* α-quartz SiO2 [P3221], Ga on Si's site next to N on O's site, charge -1, C1 symmetry: RPBE at r²SCAN's lattice bond length N-Si (at the defect) 1.701 Å
* La₂Si₂O₇ in non-crystalline form, reaction Si-O + H2O → Si-OH + H-O of one molecule with one Si-O bond, local environment of one typical 1.6 Å bond: 4 O around the attacked Si, 1 Si and 2 La around the leaving O, whose remaining bonds make 124° and 134° with that bond: r²SCAN+rVV10 (remark: barely checked against measurements; a learned potential made the glass; other bonds change too; probably about 0.2 eV too low, to judge by coupled cluster on molecules; the search is unsure in glasses with a metal; the highest of 3 saddles; a higher saddle may lie on the way) transition-state energy (relative to the free gas and the empty glass) 0.92 eV